Compound & Theory & Remark & Result \\
\hline
C2/m Pt3Si(10-1) on Fd-3m La2Hf2O7(110) & r²SCAN+rVV10 & this method failed a lab check: work of separation & work of separation 1.38 J/m² \\
P4/mmm MnAl(201) on Fm-3m Au(111), fit 2 & r²SCAN+rVV10 & - & work of separation 3.05 J/m²; shortest distance across 2.64 Å; contact potential -1.02 eV \\
two-layer LaI₂ slab & r²SCAN+rVV10 & - & work of separation 0.260 J/m²; shear stiffness 14.8 GPa/nm; gap between the layers' outermost nuclei 3.23 Å \\
pyrochlore La₂Zr₂O₇(110) covered by cubic Nb₃Sn(110) & r²SCAN+rVV10 & this method failed a lab check: work of separation & work of separation 1.75 J/m² \\
Im-3m Li(111) on Pm-3m ScPt3(111) & r²SCAN+rVV10 & - & work of separation 2.68 J/m²; shortest distance across 2.53 Å; contact potential -2.04 eV \\
rhombohedral GeTe(112̄0) covered by trigonal Sb₂Te(0001) & r²SCAN+rVV10 & this method failed a lab check: work of separation & work of separation 0.334 J/m² \\
cation-ordered rock-salt Li₃NbO₄(110) covered by tetragonal Nb₅Se₄(110) & r²SCAN+rVV10 & this method failed a lab check: work of separation & work of separation 0.594 J/m² \\
Fm-3m TiC(100) on Fm-3m Cu(100), fit 2 & r²SCAN+rVV10 & - & work of separation 2.37 J/m²; shortest distance across 2.03 Å; contact potential -0.0282 eV \\
scheelite-type CaZnF₄(001) covered by cubic Ir(100) & r²SCAN+rVV10 & this method failed a lab check: work of separation & work of separation 0.701 J/m² \\
CsCl-type PrCd(100) covered by bcc Li(100) & r²SCAN+rVV10 & - & work of separation 1.49 J/m²; shortest distance across 2.62 Å; contact potential -0.860 eV \\
X₁-La₂SiO₅(101̄) covered by hexagonal Tc(0001), coincidence cell 3 & r²SCAN+rVV10 & this method failed a lab check: work of separation & work of separation 1.30 J/m² \\
GaSe(0001) (P6₃/mmc) covered by hexagonal Re(0001) & r²SCAN+rVV10 & this method failed a lab check: work of separation & work of separation 1.09 J/m² \\
cubic FeRh(110) covered by bcc Na(110) & r²SCAN+rVV10 & - & work of separation 1.47 J/m²; shortest distance across 2.88 Å; contact potential -1.94 eV \\
cubic BaSnO₃(110) covered by cubic Rb₂PtCl₆(110) & r²SCAN+rVV10 & - & work of separation 0.302 J/m²; shortest distance across 2.68 Å; interface dipole -0.196 eV \\
Cmc21 WP2(010) on P21/m Ta2Se3(10-1) & r²SCAN+rVV10 & - & work of separation 0.559 J/m²; shortest distance across 2.79 Å; contact potential 0.314 eV \\
tetragonal ZnGeP₂(110) covered by fcc Pt(110) & r²SCAN+rVV10 & this method failed a lab check: work of separation & work of separation 3.13 J/m² \\